First-principles data

At the r²SCAN+U and HSE06 level, hexagonal GaVO<sub>3</sub> (space group P6<sub>3</sub>/mmc) shows an electronic contribution to the dielectric constant of 4.20, an ε<sub>ionic</sub> of 34.3, an index of refraction (n) of 2.05, a linear birefringence of 0.093, a sub-gap reflectivity R of 0.119 and an α<sub>e</sub> of 6.40 Å³ per formula unit.